Simulation summary

| crystal | case | method | remark | result |
|---|---|---|---|---|
| In vacancy close to the interface between Al2O3 and the In-terminated InP(001) surface | depth 3.5 Å into InP from interface 1 (top cation-terminated InP(001)/Al2O3 interface), bonded to 4 P | HSE06 | one site in one model; one charge is only metastable; the defect moves or rebonds away from this site; this method missed its lab check | E(0/-3) − E_V, with E_V of amorphous Al2O3 3.19 eV; (0/-3) charge transition level below the CBM of amorphous Al2O3 2.25 eV |
| amorphous 1:4:1 indium-gallium-zinc oxide | O atom (bonded to 1 In and 2 Ga at 1.86 to 2.11 Å), defect-free quenched configuration #6 | LAK on r2SCAN geometries | such values missed their lab check; a learned potential made the glass | nuclear quadrupole coupling constant C_Q of ¹⁷O 5.39 MHz |